Calculated properties

With r2SCAN+rVV10//rev-vdW-DF2, we obtain for CH₃CHNCH₃* → CH₃CNCH₃* + H* on Ru(101̄1) (remark: the same calculation in rev-vdW-DF2 missed its lab check) an activation barrier from the adsorbed reactant of 0.10 eV and an energy of the transition state relative to the gas-phase reactant of -2.49 eV.
With r2SCAN+rVV10//rev-vdW-DF2, we obtain for MoO(CH₂CHCH₂)* → Mo(CH₂CHCH₂)* + O* on Mo(321) (remark: the same calculation in rev-vdW-DF2 missed its lab check) an activation barrier from the adsorbed reactant of 0.53 eV.